Simulation summary

formula	symmetry	case	functional	remark	result	measured
Sb2Te3	Pnma, #62	without spin polarization	r2SCAN+rVV10	-	mass per unit volume 6.18 g/cm³; cohesive energy per atom 2.72 eV per atom	Sb2Te3 (R-3m): cohesive energy 2.53 eV per atom (heats of formation); Sb2Te3 (rhombohedral, R-3m): density 6.5 g/cm³
NiCu2GeP4	P21	-	r2SCAN+rVV10	-	mass per unit volume 5.09 g/cm³; decomposition energy (negative if stable) 65 meV atom⁻¹; cohesive energy per atom 4.11 eV per atom; DOS(EF) 0.30 per eV per atom	-
Ru2FeCuO6	C2/m, #12	-	r2SCAN+U	the magnetic order is undecided	maximum local moment m_max 3.97 Bohr magnetons; saturation magnetic polarisation Js 0.01 T; absolute spin polarisation at the Fermi level 16 %; min(E_non-FM) − EFM -3 meV per magnetic atom	-
Co4Si3	R-3, #148	-	r²SCAN	-	mass per unit volume 7.24 g/cm³; decomposition energy (negative if stable) 55 meV atom⁻¹; cohesive energy per atom 5.06 eV per atom; DOS(EF) 0.13 per eV per atom	-
HgRbO	I4/mmm, #139	-	r²SCAN	-	calculated minimum direct band gap 2.16 eV	-
Al2Be3Rh4Co2	I4mm, #107	-	r²SCAN	-	K0 207 GPa	-
BeMn2	I4/mcm, #140	(100) slab	r²SCAN	-	vacuum work function 3.7 eV	-
Ca5GeP2	C2/c, #15	-	r²SCAN	-	ΔHf -1.1 eV per atom	-